| formula | symmetry | case | theory | result |
|---|---|---|---|---|
| GaSb3STe5 | #160 | - | TASK | density of electronic states g(E) within roughly 0.2 eV on either side of the Fermi level 0.058 states/eV per atom |
| Ga4Au2YCa | #38 | - | HSE06 | density of electronic states g(E) within roughly 0.2 eV on either side of the Fermi level 0.185 states/eV per atom |
| Pd5CuTi2 | #139 | - | HSEsol | density of electronic states g(E) within roughly 0.2 eV on either side of the Fermi level 0.277 states/eV per atom; spin polarisation near the Fermi level 79.79 %; maximum local spin moment 0.636 Bohr magnetons |
| Ti2CGe MAX phase | #194 | +1.5% biaxial strain in the (10-10) plane | WC | density of electronic states g(E) within roughly 0.2 eV on either side of the Fermi level 0.408 states/eV per atom; E(ε) − E(0) 6.284 meV atom⁻¹; average of the two in-plane principal stresses (tension taken as positive) 5.036 GPa |
| NiRh2W | #139 | - | LDA | density of electronic states g(E) within roughly 0.2 eV on either side of the Fermi level 0.943 states/eV per atom; Fermi velocity averaged over the Fermi surface 3.159 10⁵ m/s |
| Ga2InAsSb2 | #156 | -3% biaxial strain in the (10-10) plane | vdW-DF-cx | density of electronic states g(E) within roughly 0.2 eV on either side of the Fermi level 0.069 states/eV per atom |
| Pb2BeS3 | #71 | - | optPBE-vdW | density of electronic states g(E) within roughly 0.2 eV on either side of the Fermi level 0.095 states/eV per atom |
| SnLaN | #129 | on the lattice of LaSnO | PBEsol | density of electronic states g(E) within roughly 0.2 eV on either side of the Fermi level 0.851 states/eV per atom; unscreened plasma energy averaged over polarisation directions 4.094 eV; intraband plasma frequency ω_p (E ∥ ab) 4.836 eV; product of resistivity and electron mean free path, averaged over directions 13.31 10⁻¹⁶ Ω m²; in-plane ρ_0 × λ (⊥ c) 9.767 10⁻¹⁶ Ω m² |